DFT results

Calculations on Ni4Al2Ti9O25 [P21/m] with r²SCAN yield a theoretical VBM–CBM gap of 1.78 eV. With r²SCAN, we obtain for the (021) surface of Li2BaSrSb2 [Pmc21] a γ_surf of 0.62 J m⁻². With r²SCAN, we obtain for tungsten(VI) oxide [P2_1/c, #14] a bulk modulus B of 47 GPa. With the study of doping limits (r2SCAN, against HSE06's band edges), we obtain for orthorhombic perovskite sodium tantalum oxide [Pnma, #62] an n-type dopability limit below the conduction-band minimum (CBM) of -0.64 eV. Calculations on Mg3SnO10P2 [P2_1/c, #14] with r2SCAN+rVV10 yield an atomic volume of 11.5 Å³ per atom. With r2SCANh, we obtain for W7OsSb16O48 [P1, #1] a bandgap calculated with spin–orbit coupling (SOC) of 1.64 eV, a mass density of 6.85 g/cm3 and a formation energy with respect to competing phases of 29 meV/atom. With r2SCANh, we obtain for a neutral oxygen monovacancy in wolframite indium niobate (μ_O at the O-rich limit) a ΔEf of 4.81 eV. Calculations on Ga6Te5Se [Cmc21] (start: r²SCAN) with GW (G₀W₀@r2SCAN) yield a theoretical VBM–CBM gap of 1.52 eV.